crystal & space group & functional & avg. Bader charge (Sc) [e] & avg. Bader charge (Ir) [e] & avg. Bader charge (Si) [e] \\
\hline
Ir6ScSi4 & P-6m2 & r2SCAN & 1.74 & -1.17 & 1.32 \\